Calculated properties

Formula  Space group  Functional  Density of states N(E) averaged over approximately E_F ± 0.2 eV [states/eV per atom]
Al3 Cu1 Ni2  P-3m1  HSE06 hybrid DFT  0.198